We ran r2SCAN meta-GGA on Al4AuPtSr2 (Amm2) and found that its hyperbolic window width is 0.00 eV and its average interband ε₂ between 800 and 2500 nm is 26.

We ran r2SCAN meta-GGA on AgCu3Ba4 (Pmm2) and found that its hyperbolic window width is 0.00 eV and its average interband ε₂ between 800 and 2500 nm is 27.

We ran r2SCAN meta-GGA on Zr4SiC2P (P-6m2) and found that its hyperbolic window width is 0.06 eV and its average interband ε₂ between 800 and 2500 nm is 27.

When Al4Zn (R-3m) is calculated with r2SCAN meta-GGA, the hyperbolic window width is 0.00 eV and the average interband ε₂ between 800 and 2500 nm is 66.

When Au4Ag3La2 (Fmmm) is calculated with r2SCAN meta-GGA, the hyperbolic window width is 0.00 eV and the average interband ε₂ between 800 and 2500 nm is 37.

When V5P2N (Pbam) is calculated with r2SCAN meta-GGA, the hyperbolic window width is 0.00 eV and the average interband ε₂ between 800 and 2500 nm is 60.

We ran r2SCAN meta-GGA on Ga4Au3Sr2Sb (P-4m2) and found that its hyperbolic window width is 0.00 eV and its average interband ε₂ between 800 and 2500 nm is 47.

When In3Pt4La2Ge (P-4m2) is calculated with r2SCAN meta-GGA, the hyperbolic window width is 0.00 eV and the average interband ε₂ between 800 and 2500 nm is 39.

When AuScY2 (Imm2) is calculated with r2SCAN meta-GGA, the hyperbolic window width is 0.00 eV and the average interband ε₂ between 800 and 2500 nm is 35.

We ran r2SCAN+rVV10 on InSb2Te (P4/mmm) and found that its hyperbolic window width is 0.00 eV and its average interband ε₂ between 800 and 2500 nm is 22.

When NiPtGa (Pnma) is calculated with r2SCAN meta-GGA, the hyperbolic window width is 0.00 eV and the average interband ε₂ between 800 and 2500 nm is 39.

When Pd12Bi3Sb (P4/mmm) is calculated with r2SCAN meta-GGA, the hyperbolic window width is 0.00 eV and the average interband ε₂ between 800 and 2500 nm is 23.

When In3Mg (P4/mmm) is calculated with r2SCAN meta-GGA, the hyperbolic window width is 0.00 eV and the average interband ε₂ between 800 and 2500 nm is 77.

When Mg2Al3 (R-3m) is calculated with r2SCAN meta-GGA, the hyperbolic window width is 0.00 eV and the average interband ε₂ between 800 and 2500 nm is 82.

When SnInMgSc (Pmmm) is calculated with r2SCAN meta-GGA, the hyperbolic window width is 0.00 eV and the average interband ε₂ between 800 and 2500 nm is 28.

When Ir2RhHf3 (P4/mmm) is calculated with r2SCAN meta-GGA, the hyperbolic window width is 0.00 eV and the average interband ε₂ between 800 and 2500 nm is 26.

We ran r2SCAN meta-GGA on V2Ac3N6 (I4/mmm) and found that its hyperbolic window width is 0.54 eV and its average interband ε₂ between 800 and 2500 nm is 2.6.

When Mg4In5Al (P4/mmm) is calculated with r2SCAN meta-GGA, the hyperbolic window width is 0.00 eV and the average interband ε₂ between 800 and 2500 nm is 39.

We ran r2SCAN meta-GGA on Ga3Rh2Ti3 (P-62m) and found that its hyperbolic window width is 0.00 eV and its average interband ε₂ between 800 and 2500 nm is 55.

When Ni2YbGe (P6_3/mmc) is calculated with r2SCAN meta-GGA, the hyperbolic window width is 0.00 eV and the average interband ε₂ between 800 and 2500 nm is 33.

We ran r2SCAN meta-GGA on Ga2PtCa5 (I4/mcm) and found that its hyperbolic window width is 0.00 eV and its average interband ε₂ between 800 and 2500 nm is 33.

We ran r2SCAN meta-GGA on Ca2Pd5Zn2Bi (P4/mbm) and found that its hyperbolic window width is 0.00 eV and its average interband ε₂ between 800 and 2500 nm is 43.

When Hg2MgLi3 (P-3m1) is calculated with r2SCAN meta-GGA, the hyperbolic window width is 0.00 eV and the average interband ε₂ between 800 and 2500 nm is 36.

When In3Zr3Hf2 (Immm) is calculated with r2SCAN meta-GGA, the hyperbolic window width is 0.00 eV and the average interband ε₂ between 800 and 2500 nm is 38.

When Pt2PdIn (P4/mmm) is calculated with r2SCAN meta-GGA, the hyperbolic window width is 0.00 eV and the average interband ε₂ between 800 and 2500 nm is 31.

We ran r2SCAN meta-GGA on Tc2MnKO8 (P-3m1) and found that its hyperbolic window width is 0.00 eV and its average interband ε₂ between 800 and 2500 nm is 0.52.

We ran r2SCAN meta-GGA on Ca4YIn5 (P4/mmm) and found that its hyperbolic window width is 0.00 eV and its average interband ε₂ between 800 and 2500 nm is 21.

When Bi2Au3Sb2 (C2/m) is calculated with r2SCAN+rVV10, the hyperbolic window width is 0.00 eV and the average interband ε₂ between 800 and 2500 nm is 52.

We ran r2SCAN meta-GGA on In2Pt2Ba (I4/mmm) and found that its hyperbolic window width is 0.00 eV and its average interband ε₂ between 800 and 2500 nm is 34.

When Zn6PdCa2 (P-3m1) is calculated with r2SCAN meta-GGA, the hyperbolic window width is 0.00 eV and the average interband ε₂ between 800 and 2500 nm is 51.

We ran r2SCAN meta-GGA on Fe8ZrYB2 (P6/mmm) and found that its hyperbolic window width is 0.00 eV and its average interband ε₂ between 800 and 2500 nm is 42.

When Zn8MgY3 (R3m) is calculated with r2SCAN meta-GGA, the hyperbolic window width is 0.00 eV and the average interband ε₂ between 800 and 2500 nm is 56.